Computed values

Compound	Symmetry	System	Method	Remark	Result
ZrSrTeO6	P312	neutral Li at an interstitial site (Li_i), 27-atom supercell, referenced to the pure elements	SevenNet-l3i5 (machine-learned potential)	-	E_form -1.55 eV
tetragonal AlPt3	P4/mbm	Zn replacing Pt (Zn_Pt) (site 2 of 3), substituted fraction x = 1/24	DFT-PBEsol	-	DOS within ~0.4 eV of EF 0.454 states/eV per atom
Ga6PdBa	P4/mmm	neutral Ga-on-Pd antisite (Ga_Pd), 32-site supercell	r2SCAN+SOC	-	DOS within ~0.4 eV of EF 0.265 states/eV per atom
GaIn7Te2Se6	P3m1	neutral In-site vacancy (V_In) (site 6 of 7), 48-site supercell	PBEsol+D3(BJ)	doubtful	cell spin magnetic moment 0.326 Bohr magnetons; largest atomic spin magnetic moment 0.019 Bohr magnetons
Co2NiPt7Pd2	I4mm	-	DFT-r2SCAN	-	average volume per atom 14.3 Å3/atom
Y2PdGa	Fm-3m	-	r2SCAN+SOC	-	DOS within ~0.4 eV of EF 0.566 states/eV per atom
Ni2TeSe3	C2/m	-	PBEsol+DMFT	-	maximum PM-phase persistent d-shell moment 0.098 Bohr magnetons; largest equal-time local magnetic moment of any d shell 1.065 Bohr magnetons; effective mass enhancement 1.164
Rb4CsF5	C2/m	-	DFT-HSE06	-	average volume per atom 24.0 Å3/atom
Al2Ti4HfC3	R3m	Nb replacing Hf (Nb_Hf), substituted fraction x = 1/4	DFT-r2SCAN	-	substitution energy 0.02 eV
nantokite (CuCl)	-	-	SevenNet-0 (machine-learned potential)	-	frequency of the highest optical mode at Γ in the computed cell 249.3 cm^-1
Sn2Co4ScGe4	I-42m	(001) facet, 12.4 Å thick	MS0	-	WF 4.88 eV
IrTi4Zr	C2/m	-	PET-OMat-S (machine-learned potential)	-	arithmetic mean of the Voigt and Reuss shear moduli 52.88 GPa; E_VRH 138.7 GPa; VRH Poisson's ratio 0.311; longitudinal sound velocity vl (polycrystalline) 5.048 km s⁻¹; vt (polycrystal) 2.643 km s⁻¹; Debye temperature from elastic constants 339.9 K
RhPt2	-	(001) film, about 12 Å thick, with Ni for the outermost Pt	DFT (LDA)	-	DOS within ~0.2 eV of EF 1.931 states/eV per atom; spin polarisation in the vicinity of the Fermi level -6.42 %; largest atomic spin magnetic moment 0.615 Bohr magnetons
Bi3TeS2	P-3m1	Se replacing S (Se_S) (6-fold site), substituted fraction x = 1/12	MACE-MPA-0+D3(BJ) (machine-learned potential)	-	substitution energy 0.09 eV
Cr8Ru5	-	(10-11) film, about 8 Å thick, with Ta for the outermost Cr	DFT (LDA)	-	WF 4.52 eV
InAu2Mg4	R-3m	neutral interstitial Mg (Mg_i), 28-site supercell	DFT (LDA)	-	DOS within ~0.4 eV of EF 0.317 states/eV per atom
Sc8CN3	R-3m	Hf replacing Sc (Hf_Sc) (next to 3 N), substituted fraction x = 1/16	DFT-r2SCAN	-	DOS within ~0.4 eV of EF 0.593 states/eV per atom
CuRh4Sr2Sb3	P-4m2	-	OFR2	-	DOS within ~0.4 eV of EF 0.657 states/eV per atom
InSr3O	Pm-3m	neutral Sr-site vacancy (V_Sr), 40-site supercell	SG4	-	DOS within ~0.4 eV of EF 0.686 states/eV per atom
pyrite-type ZnO2	-	-	WC	-	average volume per atom 9.6 Å3/atom
Cd4SSe3	Amm2	neutral Se-on-S antisite, 32-atom cell, from the pure elements	DFT-PBEsol	-	E_form 0.11 eV
HPN2	P212121	neutral N vacancy (2-fold site), 32-atom cell	DFT-r2SCAN	-	cell spin magnetic moment 1 Bohr magnetons; largest atomic spin magnetic moment 0.130 Bohr magnetons
orthorhombic CaHfO3	Pnma	neutral O interstitial, 40-atom cell	DFT-r2SCAN	-	largest host-atom relaxation distance 0.562 Å
NbAgSe3	Cmcm	-	r2SCAN+SOC	-	DOS within ~0.2 eV of EF 0.070 states/eV per atom
GaRhVTi	F-43m	(110) facet, 6.5 Å thick	r2SCAN+D3(BJ)-ATM	-	DOS within ~0.2 eV of EF 0.503 states/eV per atom; spin polarisation in the vicinity of the Fermi level 41.03 %; largest atomic spin magnetic moment 2.409 Bohr magnetons
Zr2PtS6	P-3m1	neutral Pt vacancy, 36-atom cell	rVV10	-	calculated widest gap in the density of states around EF 0.209 eV; calculated energy separation between the highest filled and lowest empty states 0.209 eV
Al5P2Sb3	I-4m2	-	HSE12s	-	calculated lowest direct bandgap 1.252 eV; directional harmonic mean hole mass ⟨1/mh*⟩⁻¹ 0.247 m_0
AlGa2PtLa	Imm2	-	r2SCAN+SOC	doubtful: it includes the strain energy of another functional's geometry	formation energy -0.94 eV per atom
Cd6SSe2Te3	C222	-	DFT (LDA)	-	calculated widest gap in the density of states around EF 0.328 eV; calculated energy separation between the highest filled and lowest empty states 0.328 eV
Cd4NaP3	R-3m	-	PET-OMat-S (machine-learned potential)	-	average volume per atom 23.5 Å3/atom
Al2InP3	R3	neutral P-site vacancy (V_P) (site 4 of 4), 48-atom supercell, referenced to the pure elements	DFT (LDA)	doubtful: it includes the strain energy of another functional's geometry	E_form 4.05 eV
AlRh2Sc3	P4/mmm	-	vdW-DF-cx	-	DOS within ~0.4 eV of EF 0.518 states/eV per atom